DFT results

crystal & case & method & remark & result \\
\hline
a-In–Ga–Zn–O with cation ratio In:Ga:Zn = 2:3:1 & In atom (bonded to 6 O; 2.62 Å from the defect) at interstitial H (charge -1; as a hydroxyl; nearest metals In at 2.6 Å, In at 2.7 Å, In at 2.7 Å, In at 2.8 Å and In at 2.9 Å) & DFT-r2SCAN & such values missed their lab check, which had only other elements; a learned potential made the glass; it may ionize in a larger cell; metals trap two of the electrons, and in HSE06 such forms are almost never as stable as charge +1; includes a lasting rearrangement of the glass & ¹¹⁵In NQCC (C_Q) 150 MHz; electric-field-gradient (EFG) asymmetry η 0.39 \\
non-crystalline In-Ga oxide of metal composition In:Ga = 2:1 & In atom (bonded to 7 O; 3.90 Å from the defect) at an O vacancy (charge 0; the missing O was bonded to 4 In; nearest metals In at 1.8 Å, In at 1.9 Å, In at 2.4 Å, In at 2.5 Å and Ga at 3.5 Å) & DFT-r2SCAN & such values missed their lab check, which had only other elements; a learned potential made the glass & ¹¹⁵In NQCC (C_Q) -243 MHz; electric-field-gradient (EFG) asymmetry η 0.72 \\
amorphous In-Zn oxide (In:Zn = 5:1) & In atom (bonded to 5 O at 2.02 to 2.22 Å), defect-free, quenched sample 7 & LAK on r2SCAN geometries & such values missed their lab check, which had only other elements; a learned potential made the glass & ¹¹⁵In NQCC (C_Q) 250 MHz \\
non-crystalline In-Ga oxide of metal composition In:Ga = 3:1 & In atom (bonded to 6 O; 3.90 Å from the defect) at interstitial H (charge -1; as a hydroxyl; nearest metals In at 2.6 Å, In at 2.6 Å, In at 2.9 Å, In at 3.2 Å and In at 3.5 Å) & HSE06 on r2SCAN geometries & such values missed their lab check, which had only other elements; a learned potential made the glass; metals trap two of the electrons, and in HSE06 such forms are almost never as stable as charge +1 & ¹¹⁵In NQCC (C_Q) 230 MHz \\